{"compound": "Zr2TiC3", "space_group": "I4/mmm, no. 139", "system": "tungsten substitutional on titanium (W_Ti), 1 in 5", "method": "SG4", "substitutional energy [eV]": 1.03}
{"compound": "Rh2Sn(110) slab", "space_group": "Pnma, no. 62", "system": "8.4 Å film", "method": "DFT-r2SCAN", "mean nearest-neighbour (NN) spacing [angstrom]": 2.628, "separation of the film's two opposite outermost atomic planes [angstrom]": 7.422, "minimum distance between any two atoms [angstrom]": 2.566}
{"compound": "Rb2MnCu2Te4", "system": "(110)-oriented film, about 8 Å thick (on the ordered crystal's own axes), with S for the outermost Te", "method": "SOGGA", "WF [eV]": 3.95}
{"compound": "Fe2Ir(010) slab", "space_group": "Cmcm, no. 63", "system": "13.2 Å film", "method": "DFT-PBEsol", "remark": "not the ground state; doubtful", "mean density of states in a window of roughly ±0.2 eV centred on EF [states/eV per atom]": 1.256, "spin polarisation in the vicinity of the Fermi level [%]": -10.56, "highest spin magnetic moment among all atomic sites [Bohr magnetons]": 2.352}
{"compound": "Pb7HgTe8", "space_group": "Pmmm, no. 47", "system": "neutral vacancy on the lead sublattice (V_Pb) (site 4 of 4), 32-atom cell, from the pure elements", "method": "PET-OMAD-S (machine-learned potential)", "defect formation enthalpy ΔHf [eV]": 1.67}
{"compound": "Ir8Ni", "space_group": "I4/mmm, no. 139", "method": "DFT (LDA)", "lowest zone-center optical phonon frequency (negative if imaginary) [cm^-1]": 112.9}
{"compound": "purple plague (AuAl2)", "space_group": "Fm-3m, no. 225", "system": "copper substitutional on aluminum (Cu_Al), 1 in 32", "method": "PET-MAD-S 1.6 (machine-learned potential)", "substitutional energy [eV]": 1.09}
{"compound": "Ta3Nb4", "space_group": "I4/mmm", "method": "SevenNet-l3i5 (machine-learned potential)", "isotropic shear modulus μ (Hill approximation) [GPa]": 10.99, "Hill Young's modulus EH [GPa]": 32.34, "C11 [GPa]": 233.5, "C12 [GPa]": 162.1, "C13 [GPa]": 162.0, "C33 [GPa]": 233.3}